## orthorhombic AuCu₂Sn (100) surface (Ama2, no. 40), film 6.7 angstroms in thickness
PW91 results
DOS near EF (about ±0.2 eV): 0.455 states/eV per atom

## TiFe (Pm-3m), (110) surface, 12.4 Å film
GGA-PBE results
remark: doubtful
DOS near EF (about ±0.2 eV): 0.691 states/eV per atom

## trigonal Al₂Si₂Sr (101̄1) surface (P3̄m1, no. 164), film 6.5 angstroms in thickness
PW91 results
remark: doubtful
DOS near EF (about ±0.2 eV): 0.058 states/eV per atom

## orthorhombic HfN₃TiZr (010) surface (Imm2, no. 44), film 4.5 angstroms in thickness
GGA-PBE results
remark: doubtful
DOS near EF (about ±0.2 eV): 0.509 states/eV per atom

## Al3Ni2, (0001) film, about 10 Å thick, with Pt for the outermost Al
PW91 results
DOS near EF (about ±0.2 eV): 0.504 states/eV per atom

## orthorhombic NiPtSi₂ (010) surface (Pmc2₁, no. 26), film 11.6 angstroms in thickness
r²SCAN+SOC results
DOS near EF (about ±0.2 eV): 0.462 states/eV per atom

## orthorhombic AlGeY (100) surface (Cmcm, no. 63), film 8.1 angstroms in thickness
GGA-PBE results
DOS near EF (about ±0.2 eV): 0.455 states/eV per atom

## monoclinic Bi₂GaSbTe₆ (Cm, no. 8)
DFT-LDA results
remark: doubtful
DOS near EF (about ±0.2 eV): 0.162 states/eV per atom